DFT results

crystal; space group; case; method; remark; E_surf [J/m2]
CaMgGe; Pnma; (100) surface, 11.1 Å film; LDA; doubtful: it includes the strain energy of another functional's geometry; 1.06
hexagonal MgZnSSe(10-10) surface; No. 186; 6.9 Å thick; r2SCAN; -; 0.55
tetragonal HfTiTa₂Ge₂(100) surface; No. 107; 7.6 Å thick; r²SCAN+SOC; doubtful: it includes the strain energy of another functional's geometry; 2.40
hexagonal ZrAgAl(11-20) surface; No. 187; 6.7 Å thick; HSE06; doubtful: it includes the strain energy of another functional's geometry; 1.68
hexagonal WMo₂CrN₄(11-20) surface; No. 187; 4.2 Å thick; PBEsol; -; 2.70
monoclinic Zr₂Ti₄MoN₇(100) surface; No. 12; 9.6 Å thick; LDA; doubtful: it includes the strain energy of another functional's geometry; 2.38
cubic PdCuAl₂(110) surface; No. 225; 10.6 Å thick; PBEsol; -; 1.29
In3GaPSb3; R3m; (11-20) surface, 4.4 Å film; r2SCAN; -; 0.39
perite PbBiO₂Cl(110) surface; -; 15.3 Å thick; PBEsol; -; 0.43
trigonal AuSnAs(11-20) surface; No. 156; 5.9 Å thick; r2SCAN; -; 0.58
trigonal MgYCuP₂(11-20) surface; No. 156; 4.0 Å thick; r²SCAN+D3(BJ); -; 1.22
trigonal Pb₂CdSTe₂(11-20) surface; No. 164; 8.7 Å thick; r2SCAN; -; 0.20
hexagonal BaPdAs(11-20) surface; No. 187; 10.8 Å thick; rev-vdW-DF2; -; 0.91
tetragonal TaCu(100) surface; No. 129; 11.1 Å thick; HSE06; doubtful: it includes the strain energy of another functional's geometry; 2.37
tetragonal IrRhNi₂Al₄(110) surface; No. 123; 8.3 Å thick; r2SCAN; -; 1.83
tetragonal Cu₅GaAl₂(100) surface; No. 139; 6.3 Å thick; HSE06; doubtful: it includes the strain energy of another functional's geometry; 1.11